r²SCAN gives KLaZr2O6 (Pmm2) (remark: doubtful: it includes the strain energy of another functional's geometry) a heat of formation of -3.54 eV atom⁻¹.

GGA-PBE predicts that Ga4Al2N5Sb (P3m1) has an average volume per atom of 14.2 Å³ per atom.

GGA-PBEsol predicts that PdSeS (#29) has an average volume per atom of 19.8 Å³ per atom.

WC gives La2YAlO6 (lanthanum yttrium aluminum oxide) (#123) (remark: doubtful) a hole conductivity effective mass (directional harmonic mean) of 0.673 m_e.

PET-OMAD-S (machine-learned potential) predicts that ordered In0.75Ga0.25Sb0.25As0.75 (#6) has a lowest Γ-point phonon frequency excluding acoustic modes (imaginary reported as negative) of 28.43 cm-1.

GGA-PBE predicts that Rh3AgB4 (rhodium silver boride) (#25) has a first-shell Ag bond distance (max.) of 2.382 Å.

GGA-PBEsol gives YIn5N6 (yttrium indium nitride) (#10) a density ρ of 8.035 g cm⁻³, a nearest-neighbor distance averaged over all atoms of 2.312 Å, a cell parameter a of 5.723 Å, a lattice constant b of 3.335 Å, a unit cell dimension c of 8.089 Å and a lattice angle β of the conventional cell of 90.06 deg.

HSE06@PBE gives corundum-type In2O3 (#167) (-2% biaxial strain parallel to (0001)) a computed smallest direct gap of 2.505 eV. Experimentally, unstrained In2O3 (Ia-3) has a band gap of 2.6 eV.